Computed values

crystal  case  theory  remark  ²H QCC (C_Q) [MHz]  η (EFG)
reduced-density amorphous InGaZnO4 (ρ = 5.24 g cm⁻³)  H atom (neighbours Ga at 1.65 Å (which has 4 O), Zn at 1.72 Å (3 O); nearest O at 2.76 and 2.77 Å) at an O vacancy holding one H (charge -1; as H on metal; the missing O was bonded to 1 In, 1 Ga and 1 Zn; nearest metals Ga at 1.7 Å, Zn at 1.9 Å, Zn at 2.9 Å, In at 3.2 Å and In at 3.6 Å)  HSE06 on r2SCAN geometries  such values missed their lab check, which had only other elements; a learned potential made the glass; it may ionize in a larger cell; metals trap two of the electrons, and in HSE06 such forms are almost never as stable as charge +1  0.087  0.10